With TASK, we obtain for the C interstitial at SiO2/4H-SiC interfaces on the two polar faces (4H-SiC(0001) Si-face/SiO2 interface 1, site 6.8 Å on the 4H-SiC side, 1 C and 2 Si bonds at charge +2 vs. 1 C and 3 Si bonds at charge -2) (remark: one site in one model; a lower state of another sort isn't counted; the same calculation in HSE06 missed its lab check) a Fermi level above the 4H-SiC VBM at which charge states +2 and +1 have equal formation energy of 0.86 eV.